| formula | symmetry | case | method | remark | result |
|---|---|---|---|---|---|
| Bi adatom on suspended single-layer 1H-MoS2 with a single Re_Mo substitution | - | at its landing site | r2SCAN+rVV10 | - | QB(Bi) 0.16 e; minimum Bi–S separation 3.45 Å |
| a shorted capacitor of tetragonal (P4mm) PbTiO3 (001) between SrO-ended SrRuO3(001) electrodes | - | 17 cation planes thick, ending in TiO2, cubic perovskite SrRuO3 strained to fit the film, abrupt single-domain model, with Zr in place of all the outermost cations at its top interface, polarized away from the top interface, at the interface that the polarization points toward | r2SCAN+rVV10 | not checked against measurements | film–electrode spacing, measured from the outermost cations to the first electrode plane 1.94 Å; buckling of the first electrode layer 0.28 Å; electrode Bader charge (half nearest the interface) -0.05 e/nm²; mean QTAIM charge of the outermost O atoms in the film -1.29 e; maximum protrusion of film oxygen beyond the film's outermost cations -0.19 Å |
| beta-Ga2O3 | - | tin dopant on a gallium site next to a gallium vacancy defect (Sn_{Ga}–Vac_{Ga}), defect charge -2, Ga site with CN = 4, host d(Ga–O) = 1.84–1.87 Å | r2SCAN meta-GGA | - | average net Bader charge of 2 oxygen atoms at a distance of 2.0 Å from the defect centre -1.28 e; average net Bader charge of 4 oxygen atoms at a distance of 2.1 Å from the defect centre -1.29 e; average net Bader charge of 4 gallium atoms at a distance of 2.9 Å from the defect centre 1.97 e; average net Bader charge of 3 gallium atoms at a distance of 3.4 Å from the defect centre 1.91 e; average net Bader charge of 2 oxygen atoms at a distance of 3.8 Å from the defect centre -1.27 e; average net Bader charge of 2 gallium atoms at a distance of 5.0 Å from the defect centre 1.98 e |
| B2 ScAl | Pm-3m | - | LAK | not checked against measurements | ballistic-limit conductance per cross-sectional area, current crossing the (001) plane 0.370 ×10¹⁵ S/m²; ballistic-limit conductance per cross-sectional area, current crossing the (110) plane 0.376 ×10¹⁵ S/m²; ballistic-limit conductance per cross-sectional area, current crossing the (111) plane 0.370 ×10¹⁵ S/m²; orientation-averaged ballistic conductance per unit area 0.373 ×10¹⁵ S/m² |
| gas-phase dissociative ionization e⁻ + SnMeI3 → SnMeI2⁺ + I + 2 e⁻ | - | - | ωB97M-V//ωB97X-D3(BJ) | not checked against measurements | thermodynamic energy threshold E_thr at 0 K 9.76 eV |
| gaseous GaCl3(SMe2) | - | name: trichloro(dimethyl sulfide)gallium | ωB97X-D3(BJ) | - | length of the shortest bond between central Ga and ligand Cl 2.149 Å; longest Ga(center)–Cl(ligand) distance 2.162 Å; R_Ga–S 2.387 Å; smallest chlorine–gallium–chlorine angle 115 °; widest Cl–Ga–Cl angle 119 °; minimum bond angle θ(Cl–Ga–S) 101 ° |
| gas-phase dissociative ionization e⁻ + PhPO3H2 → C6H6O3P⁺ (SMILES [O]P(=O)(O)c1ccccc1) + H + 2 e⁻ | - | parent molecule: phenylphosphonic acid | r2SCAN-D4//ωB97X-D3(BJ) | not checked against measurements; a ground state's spin is unsure | thermodynamic energy threshold E_thr at 0 K 14.15 eV |
| otherwise bare Si0.5Ge0.5(001)-2×1 surface, biaxially strained by −2.0% to match the in-plane lattice of Si | - | reaction H* + H* → H2(g) (recombinative desorption) at the two atoms of one dimer (Ge-H and Ge-H), lateral cell area of 2.36 nm² | r2SCAN+rVV10 | one random arrangement of the alloy; other bonds change too; the surface rearranged as it relaxed | transition-state interatomic distance of the H–H bond made in the reaction 1.09 Å; transition-state interatomic distance of the Ge–H bond broken in the reaction, smaller of two values 1.69 Å; TS bond length of the longer of the two Ge–H bonds that are cleaved 2.00 Å; minimum possible magnitude of the imaginary frequency at the saddle point 1178 1/cm |
| Ti substituting for Si at the asymmetric 82° grain boundary (-1 3 -2)/(-1 0 1) in C54 TiSi2 | - | lowest arrangement found, 9.93 antisite atoms per nm², with a the shortest axis and c the longest | r2SCAN + Landauer transport | this method missed its lab check on pure metals' clean boundaries; a lower structure may exist; may depend on the cell's size | specific resistance 3.36 fΩ m²; R̄ (incident from (-1 3 -2) grain) 67.8 %; R̄ (incident from (-1 0 1) grain) 68.6 %; Landauer G/A 0.2028 ×10¹⁵ S/m² |
| dissociative (e,2e) reaction of gas-phase SeBr4 leading to neutral SeBr3 and the Br⁺ ion | - | - | ωB97M-V//ωB97X-D3(BJ) | not checked against measurements | thermodynamic energy threshold E_thr at 0 K 12.80 eV |
| HfO2/SiO2/Si(001) stack with La doping in the dielectric | - | mean line of the regular O atoms inside the amorphous SiO2 on the channel's lower face in a stack | HSE06 ΔSCF | one small model of the interface; includes this model's interface dipole | binding energy of the oxygen 1s core level with respect to the top of the silicon valence band, calibrated on one measured line 531.92 eV |
| an isolated pair of neutral Tc and Ir atoms | - | lowest electronic state found, relative to the separate atoms | scalar-relativistic PBE0 | not checked against measurements; lacks spin-orbit coupling, which matters here | interatomic potential at 1.1 Å 141.5 eV; interatomic potential at 1.2 Å 84.30 eV; interatomic potential at 1.3 Å 48.97 eV; interatomic potential at 1.4 Å 27.34 eV; interatomic potential at 1.5 Å 14.22 eV; interatomic potential at 1.6 Å 6.393 eV |
| ordered Hf0.5Zr0.5O2 | Pc | titanium dopant on a hafnium site (Ti_{Hf}), polar orthorhombic phase, Hf and Zr in alternate (001) planes, charge -1, spin 1/2, about C1 symmetry, nucleus: Zr with 7 O at 2.05 to 2.25 Å, 3.42 Å from the atom with the most spin | r2SCAN on HSE06 geometries | - | spin-up minus spin-down electron count in the atom's Voronoi cell 0.004 electrons |
| gaseous CrOBr3⁻ | - | triplet, anion of: tribromooxochromium | ωB97X-D3(BJ) | - | R_Cr–O 1.537 Å; r(Cr-Br) (center to ligand) 2.370 Å; ∠Br–Cr–Br 106 °; Br-Cr-O bond angle 112 ° |
| reaction Mo((CH3)3CNH)(NH2)* + H* → Mo(NH2)* + (CH3)3CNH2* on Mo/N-terminated β-Mo2N(001) | - | - | rev-vdW-DF2 | this method puts whole depositions too far uphill; the program warned about an electronic state | energy of reaction with all species adsorbed separately 1.09 eV |
| diamond (C) | - | oxygen-vacancy complex (O_{C}–Vac_{C}), charge 0, spin 1, about C3v symmetry, nucleus: C with 4 C at 1.49 to 1.55 Å, 1.49 Å from the atom with the most spin, mean of 3 alike | r2SCAN on HSE06 geometries | - | spin-up minus spin-down electron count in the atom's Voronoi cell -0.010 electrons |
| cyclo[C(CCH)CCHCHCHCH] adsorbed on Mo(110) precovered with 10.7 O per nm² | - | 1.12 nm² cell | RPBE//rev-vdW-DF2 | the same calculation in rev-vdW-DF2 missed its lab check on clean surfaces; the layer rearranges into a higher form than its reference, and a lower one may exist; the layer has a lower arrangement that the search missed | formation energy with CH4(g) and H2(g) as reference states 10.57 eV; shift in adsorption energy vs. the clean surface (positive if weaker) 1.53 eV |
| pristine Ru(0001) | - | hexamethyldisilazane adsorbed, 10 Pa gas pressure, 1.01 nm² cell | transition-state theory on rev-vdW-DF2//r2SCAN+rVV10 | this method missed its lab check on desorption | log₁₀ of the equilibrium fractional surface coverage of the undissociated molecule at 250 °C, reactions excluded -6.2 |
| amorphous oxide of In and Zn in the atomic ratio 1:3 | - | Zn atom (bonded to 4 O; 3.90 Å from the defect) at an O vacancy holding one H (charge +1; as H on metal; the missing O was bonded to 1 In and 3 Zn; nearest metals Zn at 2.0 Å, Zn at 2.0 Å, In at 2.4 Å, Zn at 2.4 Å and Zn at 3.2 Å) | HSE06 on r2SCAN geometries | such values missed their lab check; a learned potential made the glass; the sign means little, as η is near 1 | ⁶⁷Zn quadrupolar coupling constant C_Q -16.5 MHz |
| gas-phase oxidative addition Rh(EtCp) + SiH4 → RhH(EtCp)(SiH3) | - | - | ωB97X-D3(BJ) | - | Hirshfeld (stockholder) charge of rhodium in the product 0.15 e |
| 1T-HfTe2 | P-3m1 | r2SCAN structure | LAK | without dispersion, so weakly bound layers or chains may lie too far apart; its Fermi surface is small, so slight doping could change this greatly; it has a gap, or nearly one, in some functional, so may be no metal; the lattice has imaginary phonons at 295 K in one or more functionals | ρ₀λ product along a (constant mean free path approximation) 390 ×10⁻¹⁶ Ω m²; ρ₀λ product along c (constant mean free path approximation) 2070 ×10⁻¹⁶ Ω m²; ratio λ/⟨σ⟩ of mean free path to direction-averaged conductivity (constant λ) 534 ×10⁻¹⁶ Ω m² |
| *RhCl(PF3) → *Rh(PF3) + *Cl over Rh(111) | - | - | harmonic transition-state theory on RPBE//rev-vdW-DF2 | - | log₁₀ of the forward rate constant kf (s⁻¹) at 200 °C 8.3; log₁₀ of the forward rate constant kf (s⁻¹) at 300 °C 9.1; log₁₀ of the forward rate constant kf (s⁻¹) at 400 °C 9.6; base-10 logarithm of the per-site reverse rate constant in s⁻¹ at 300 °C and unit coverages 10.2 |
| amorphous 3:1:2 indium-gallium-zinc oxide | - | O atom (neighbours Zn at 2.04 Å (which has 4 O), In at 2.07 Å (6 O), In at 2.24 Å (5 O), In at 2.29 Å (5 O); 2.71 Å from the defect) at an O vacancy (charge 0; the missing O was bonded to 3 In; nearest metals In at 1.3 Å, In at 1.9 Å, In at 2.6 Å, In at 3.6 Å and Zn at 3.8 Å) | r2SCAN meta-GGA | not checked against measurements; a learned potential made the glass; with the core hole its sign may differ | initial-state O 1s binding energy relative to the average for oxygen in the defect-free film 0.15 eV; O 1s binding energy shift in the initial-state approximation, relative to the same atom without the defect 0.38 eV |
| reaction (1/3) Ru3(CO)12(cr) → RuC4O4(g) | - | molecular crystal, space group P21/c, Z = 4 in the primitive cell | PBE0-D4//rev-vdW-DF2 | the same calculation in rev-vdW-DF2 missed its lab check on differences between like compounds | static-lattice sublimation energy 170.5 kJ/mol; subl. enthalpy (298 K) 164.2 kJ/mol |